Calculated properties

MS-B86bl predicts that the (0001) trigonal TaAlSi surface in No. 153 (9.0 Å thick layer) has a work function of 3.9 eV.

When Ta (Im-3m) is measured, the work function is 4.07 eV (thermionic emission). HSE06 gives the (311) bcc tantalum surface (6.4 Å thick layer) a work function of 3.9 eV.

vdW-DF-C09 predicts that the (100) tetragonal Sc4CNO2 surface in No. 139 (11.2 Å thick layer) (remark: doubtful) has a work function of 2.3 eV.

r²SCAN gives the (100) surface of tetragonal Np (neptunium) in No. 129 (9.1 Å thick layer) a work function of 3.5 eV.

HSE06 gives a (100) thin film of Sc2Ni6Si (~8 Å thick, indexed on the ordered crystal's axes, outermost Ni replaced by Co) (remark: doubtful) a work function of 3.8 eV.

r2SCAN+SOC gives the (100) tetragonal Ce2Pd2Pb surface in No. 127 (11.7 Å thick layer) a work function of 2.8 eV.

r2SCAN+SOC predicts that the (100) monoclinic KAgInCl6 surface in No. 5 (6.9 Å thick layer) has a work function of 7.0 eV.

r2SCAN+rVV10+SOC gives the (10-10) rhombohedral Sc2SbS surface in No. 166 (9.9 Å thick layer) a work function of 4.0 eV.

GGA-PBEsol predicts that the (11-20) surface of FeCo6Pd in P3m1 (6.3 Å film) has a work function of 4.6 eV.

GGA-PBEsol predicts that a (001) film of HfCrP (about 8 Å thick, with Nb for the outermost Hf) (remark: doubtful) has a work function of 4.3 eV.

revTPSS gives a neutral vacancy on the Sb sublattice (VSb) (site 2 of 4) in a sheet of ordered Sb2S0.5Se0.5Te2 (simulation box of 20 atoms) (remark: doubtful) a work function of 5.1 eV.

r²SCAN gives the (11-20) trigonal HfZrCSb surface in No. 164 (5.1 Å thick layer) a work function of 3.9 eV.

vdW-DF3-opt2 predicts that the (10-11) trigonal Pt3Pd2Zn4 surface in No. 164 (10.1 Å thick layer) has a work function of 4.8 eV.

HISS gives the (0001) rhombohedral Zr6Ti12O surface in No. 166 (9.6 Å thick layer) a work function of 4.6 eV.

GGA-PBEsol predicts that the (11-20) rhombohedral KRhF6 surface in No. 148 (3.7 Å thick layer) has a work function of 7.5 eV.

r²SCAN predicts that a (10-10) film of La2PdAl6 (about 10 Å thick (on the ordered crystal's own axes), with In for the outermost Al) has a work function of 3.3 eV.

r2SCAN+D3(BJ) predicts that the (010) beta-RbCO2 surface (16.9 Å thick layer) has a work function of 3.9 eV.

r²SCAN predicts that the (001) tetragonal NbGa surface in No. 141 (14.8 Å thick layer) has a work function of 4.0 eV.

r2SCAN+SOC predicts that the (001) monoclinic Hf2RuAu6 surface in No. 12 (6.2 Å thick layer) has a work function of 4.8 eV.

r²SCAN predicts that the (100) surface of monoclinic CrAs2 (chromium diarsenide) in No. 12 (7.6 Å thick layer) has a work function of 4.7 eV.

vdW-DF-C09 predicts that the (110) tetragonal Sc5Pt4Ga surface in No. 123 (4.6 Å thick layer) has a work function of 3.4 eV.

GGA-PBEsol gives the (100) tetragonal WRuNi2 surface in No. 119 (3.7 Å thick layer) a work function of 5.0 eV.

HSE06 gives the (11-20) trigonal Zr3Ta2AlC2 surface in No. 156 (4.7 Å thick layer) a work function of 3.5 eV.

LDA predicts that the (11-20) hexagonal YAuSi surface in No. 187 (4.3 Å thick layer) has a work function of 4.2 eV.

r²SCAN gives the (0001) rhombohedral Pt3Au2 surface in No. 166 (11.6 Å thick layer) a work function of 6.0 eV.

HSE06 predicts that the (100) tetragonal CaCu2Al2 surface in No. 129 (8.3 Å thick layer) has a work function of 3.8 eV.

HSE06 predicts that the (110) surface of FeCr2Se4 in C2/m (6.8 Å film) (remark: doubtful: the run may have ended in a false, metastable or unconverged electronic or spin state) has a work function of 5.1 eV.

LDA gives the (100) monoclinic Pt7Ag4 surface in No. 12 (8.9 Å thick layer) a work function of 5.0 eV.

HSE12s gives the (110) orthorhombic BaPt3As surface in No. 63 (10.9 Å thick layer) a work function of 3.4 eV.

HSE12s predicts that a (100) thin film of BaAuNiSn2 (~9 Å thick, indexed on the ordered crystal's axes, outermost Sn replaced by Ge) has a work function of 3.8 eV.

r²SCAN predicts that a (110) film of Ca3Pd2Au (about 7 Å thick, with Ag for the outermost Au) has a work function of 3.1 eV.

r²SCAN predicts that the (100) tetragonal FeRh2Ge surface in No. 139 (5.9 Å thick layer) has a work function of 4.5 eV.